formula & symmetry & functional & formation energy from the elements [eV/atom] \\
\hline
americium arsenate & I4$_1$/a & r²SCAN & -2.33 \\
NaAgS2O3·H2O & Pc & r²SCAN & -1.17 \\
Mg$_4$GaSn$_5$ & P4/mmm & r²SCAN & -0.01 \\
PtAg$_3$Au$_4$ & I4/mmm & r²SCAN & -0.05 \\
Ca$_3$Ni$_2$Si$_4$ & C2/m & r²SCAN & -0.56 \\
Li$_4$PdGeO$_6$ & C2 & r²SCAN & -1.80 \\
BaPdAs & P2$_1$3 & r²SCAN+rVV10 & -1.07 \\
La$_{12}$Rh$_6$Bi & Im$\bar{3}$ & r²SCAN & -0.69 \\